Calculated properties

amorphous 4:1:1 indium-gallium-zinc oxide, O atom (bonded to 3 In and 1 Zn; 2.59 Å from the defect) at interstitial H (charge -1; as H on metal; nearest metals In at 1.9 Å, In at 2.0 Å, In at 2.7 Å, In at 2.9 Å and In at 3.5 Å) by r2SCAN (remark: not checked against measurements; a learned potential made the glass; usually not the lowest form at this charge; without the cell's charged background, about 0.2 eV higher per unit of positive charge; with the core hole its sign may differ) → initial-state O 1s core-level shift (CLS) from the mean O binding energy in the defect-free film -0.13 eV, initial-state O 1s core-level binding energy shift relative to the same atom in the defect-free structure -0.07 eV
a-InGaO (In:Ga = 2:1), O atom (bonded to 2 In and 1 Ga; 3.88 Å from the defect) at an O vacancy holding two H (charge +2; as one H on metal and a hydroxyl; the missing O was bonded to 1 In and 2 Ga; nearest metals Ga at 1.8 Å, Ga at 2.0 Å, In at 2.6 Å, In at 3.3 Å and In at 3.3 Å) by r2SCAN (remark: not checked against measurements; a learned potential made the glass; includes a lasting rearrangement of the glass; without the cell's charged background, about 0.2 eV higher per unit of positive charge; with the core hole its sign may differ) → initial-state O 1s core-level shift (CLS) from the mean O binding energy in the defect-free film 0.34 eV, initial-state O 1s core-level binding energy shift relative to the same atom in the defect-free structure 0.02 eV